| Crystal | System | Theory | Remark | Smallest-magnitude principal value of the ²⁷Al hyperfine tensor [MHz] | Intermediate-magnitude principal component of A(²⁷Al) [MHz] | Principal ²⁷Al hyperfine coupling of largest magnitude [MHz] |
|---|---|---|---|---|---|---|
| AlN (aluminum nitride) | Y-on-Al substitution neighboring a Ga-on-Al substitution, charge +1, spin 1/2, about C1 symmetry, nucleus: Al with 4 N at 1.85 to 1.91 Å, 1.91 Å from the atom with the most spin | HSE06 | the isotropic part lacks core polarization | -24.8 | -26.7 | -27.3 |